Calculations on ordered MgSe0.2Te0.8 (I-4m2) (-2% biaxial strain in the (001) plane) with DFT-r2SCAN yield an ε(0) of 7.2. Calculations on Rb2TiBr4Cl2 (I4/mmm) with DFT-r2SCAN yield an ε(0) of 8.0. Calculations on ordered Cs0.5Li0.5I (Immm) with DFT-r2SCAN yield an ε(0) of 6.4. With DFT-PBEsol, we obtain for CsRbHgO2 (I4mm) an ε(0) of 8.2. Calculations on antifluorite Mg2C (+2.25% biaxial strain in the (110) plane) with r²SCAN+D4 yield an ε(0) of 16.3. With DFT-r2SCAN, we obtain for Ca2Zr2PbGeO10 (P1) an ε(0) of 16.9. Calculations on Be3CdSe2Te2 (Fmm2) with DFT-r2SCAN yield an ε(0) of 9.3. Calculations on LiAlS2 (P-3m1) with DFT-PBEsol yield an ε(0) of 14.3. Calculations on Sr2P2O7 (C2/m) with DFT-PBEsol yield an ε(0) of 7.9. As measured, Sr2P2O7 (α, Pnma) has a static permittivity of 7.1 (ceramic, at microwave frequency). Calculations on LuAlWO6 (P312) with DFT-r2SCAN yield an ε(0) of 22.6. With DFT-PBEsol, we obtain for ordered In0.5Al0.5S0.5Te0.5 (Pm) (-0.5% biaxial strain in the (001) plane) an ε(0) of 21.9. Calculations on ordered Na1.5Li0.5SrO2 (Cm) (+2% biaxial strain in the (100) plane) with DFT-r2SCAN yield an ε(0) of 14.8. Calculations on BeMg3Se2Te2 (Pmm2) with r²SCAN+D3(BJ) yield an ε(0) of 8.0. Calculations on AlNbO4 (I-4m2) (started as Imm2) with DFT-PBEsol yield an ε(0) of 23.0. In experiments on AlNbO4 (C2/m), the static permittivity is 12 (ceramic, microwave frequency). With DFT-r2SCAN, we obtain for MgGa2HfO6 (R3) (-2.4% uniaxial strain along [11-20]) an ε(0) of 14.8. Calculations on SrGeTe2 (R-3m) with DFT-PBEsol yield an ε(0) of 39.2. With DFT-PBEsol, we obtain for Ga3InN4 (R3m) (remark: doubtful) an ε(0) of 12.2. With DFT-PBEsol, we obtain for GaPS2Se2 (P1) an ε(0) of 10.0. Calculations on K2YO6I (Fm-3m) with DFT-PBEsol yield an ε(0) of 13.4. Calculations on RbSnP (R3m) with DFT-PBEsol (remark: doubtful) yield an ε(0) of 12.4. With DFT-r2SCAN, we obtain for Be3HgTe4 (P-43m) (-1.5% biaxial strain in the (110) plane) (remark: doubtful) an ε(0) of 10.7. Calculations on CsInSe (C2/m) with DFT-PBEsol (remark: doubtful) yield an ε(0) of 10.3. Calculations on Na2SnBr4 (Cmmm) with DFT-PBEsol yield an ε(0) of 14.0. Calculations on Li3MoO3F3 (R3) (at 6 GPa) with DFT-r2SCAN yield an ε(0) of 8.4.